DFT results

* BaCa₂Br₆ (11-20) (P-31m, trigonal), 14.7 Å slab: HSE06 theoretical lowest direct bandgap 5.515 eV
* Y₂RhSi₂ (C2/m, monoclinic), neutral Rh vacancy (V_{Rh}), 30-atom cell, chemical potentials of the pure elements: PET-MAD-S 1.6 (machine-learned potential) defect formation energy 2.7 eV
* PdWP₂ (P6₃/mmc, hexagonal), As-for-P substitution (As_{P}), 1 in every 16 substituted: PBEsol energy of substitution 0.7 eV
* InSiTe3, neutral In vacancy in a sheet, 30-atom cell: PBEsol (remark: doubtful) cell spin magnetic moment 0.448 μ_B, maximum local spin moment 0.018 μ_B
* Sb₄O₅Br₂ (P2₁/c, monoclinic), neutral Sb vacancy (V_{Sb}) (3-fold site), 44-atom cell, chemical potentials of the pure elements: PBEsol defect formation energy 4.2 eV
* Ta₄V₄GaGe₃ (P2/m, monoclinic): r2SCAN heat of formation -0.3 eV atom⁻¹
* Ga2SiS (I-42d), (110) surface, 5.9 Å film: r2SCAN valence band maximum below the vacuum level 5.3 eV
* antifluorite Li₆CoO₄, N-for-O substitution (N_{O}), 1 in every 16 substituted: PBEsol cell spin magnetic moment 13 μ_B, maximum local spin moment 2.438 μ_B
* MoCoGa (F-43m), (110) surface, 7.9 Å film: HISS (remark: doubtful: it includes the strain energy of another functional's geometry) surface energy γ 2.9 J/m²
* Cu₂Al₂S₃Te (C2, monoclinic): PBEsol cell volume per atom 20 A^3/atom
* MoN (P63/mmc), neutral Mo vacancy (site 2 of 2), 32-atom cell: r2SCAN mean radial displacement of the defect's first coordination shell (positive outward) 0.005 Å, max. displacement of host atoms 0.095 Å
* Ni₂PtAgCu₄ (Pmm2, orthorhombic): SevenNet-l3i5 (machine-learned potential) transverse wave speed c_T in a polycrystalline solid 2.025 km/s, elastic Debye temperature θ_D 290.3 K
* Ca₂Mg₉La (C2/m, monoclinic), Zn-for-Mg substitution (Zn_{Mg}) (site 3 of 3), 1 in every 27 substituted: r2SCAN lattice parameter a 10.55 Å, lattice parameter b 6.161 Å, c-axis lattice parameter 10.52 Å, ⟨d⟩ from the doped site to its 7 NNs 2.959 Å, change in cell volume per atom -1.493 %
* Tl2MnSnCl6 (R-3), (11-20) surface, 14.8 Å film: PBEsol (remark: not the ground state) valence band maximum below the vacuum level 5.2 eV
* Zr₃RhCo₂Ga₃ (10-10) (P-62m, hexagonal), 12.0 Å slab: PBEsol mean density of states in a window of roughly ±0.2 eV centred on E_F 0.724 states/eV per atom
* CsRbOsO4 (I-4): r2SCAN elastic Debye temperature θ_D 94.40 K
* ScVAu₄ (P4/mmm, tetragonal): r2SCAN mean density of states in a window of roughly ±0.2 eV centred on E_F 0.448 states/eV per atom, degree of spin polarisation around E_F 32.02 %, maximum local spin moment 2.167 μ_B
* 1T-palladium diselenide: LDA mean density of states in a window of roughly ±0.2 eV centred on E_F 0.421 states/eV per atom, Fermi-surface average of v_F 5.112 10⁵ m/s
* Sn₂Ge₃STe₄ (Cm, monoclinic): PBEsol median optical transition energy 1.462 eV
* SrCaScAgTe₄ (P2/m, monoclinic): r2SCAN bulk modulus 46 GPa
* Cs₂PdHgBr₆ (I4/mmm, tetragonal), S-for-Br substitution (S_{Br}) (next to 1 Pd), 1 in every 24 substituted: HSE06 lattice parameter a 7.988 Å, c-axis lattice parameter 11.48 Å, average distance from the dopant atom to the nearest neighboring atom 2.213 Å, change in cell volume per atom -0.162 %
* In₆Ga (C2/m, monoclinic), Si-for-In substitution (Si_{In}) (next to 2 Ga and 10 In), 1 in every 24 substituted: r2SCAN (remark: doubtful: it includes the strain energy of another functional's geometry) energy of substitution 1.1 eV
* HgGeF₆ (R-3, rhombohedral): r²SCANh theoretical max. energy gap near E_F 4.553 eV, theoretical HOMO-LUMO energy gap ΔE_HL 4.553 eV
* LaZn2In (Pmma), (001) surface, 15.3 Å film: LDA mean density of states in a window of roughly ±0.2 eV centred on E_F 0.515 states/eV per atom
* Sn₄S₅SeTe₂ (Pm, monoclinic): vdW-DF2 mean density of states in a window of roughly ±0.4 eV centred on E_F 0.235 states/eV per atom
* Li₂AlGaTe₂Se₂ (P1, triclinic): r2SCAN (remark: doubtful) CBM effective mass 0.35 m_0
* CsLaTe2 (R-3m), (11-20) surface, 9.4 Å film: HSE06 CBM depth below vacuum 2.3 eV
* NbRu₃Ge₂ (110) (P4/mmm, tetragonal), 10.6 Å slab: rev-vdW-DF2 mean density of states in a window of roughly ±0.2 eV centred on E_F 0.470 states/eV per atom
* Sc₄ZrAg₃ (P4/mmm, tetragonal), Pt-for-Ag substitution (Pt_{Ag}) (14-fold site), 1 in every 12 substituted: HSE06 energy of substitution -2.4 eV
* Hf₅NbIn₂ (I4/mmm, tetragonal): r2SCAN heat of formation -0.1 eV atom⁻¹
* InGa2AlSb4 (I-42m), Si substituting for Al, 1 in 5: HSE06 theoretical HOMO-LUMO energy gap ΔE_HL 0.000 eV
* Ba₂ScTaO₆ (P4/mmm, tetragonal), neutral Ba vacancy (V_{Ba}), 30-atom cell, chemical potentials of the pure elements: SevenNet-l3i5 (machine-learned potential) defect formation energy 7.6 eV